Simulation summary

Formula	Space group	Case	Method	Bulk modulus K [GPa]	observed
Ta4Mo3	I4/mmm	-	MACE-MPA-0 (machine-learned potential)	260	-
LaCuZnAl2	I-4m2	-	HSE06	77	-
trigonal AuBa₂	P-3m1, trigonal	-	vdW-DF2	13	-
Fe	Fm-3m	at 7.5 GPa	PET-OMAD-S (machine-learned potential)	338	Fe (phase not stated) at ambient pressure: bulk modulus = 172.1 GPa (80 K)
monoclinic IrCo₂V₃	C2/m, monoclinic	-	PBEsol	264	-
trigonal SnNbHfC	P-3m1, trigonal	-	PBEsol	163	-
tetragonal InLaLi₂O₄	I-42m, tetragonal	-	PBEsol	93	-
tetragonal Al₂ZnMo	I-4m2, tetragonal	-	HISS	157	-
LaGaTeSe	Pmc21	-	HISS	60	-
trigonal Al₃CuNiCo	P3m1, trigonal	-	EAM (force field)	86	-
monoclinic Ca₆SSe₅	C2/m, monoclinic	-	PBEsol	53	-
ScZn2	P6/mmm	-	MACE-MPA-0 (machine-learned potential)	73	-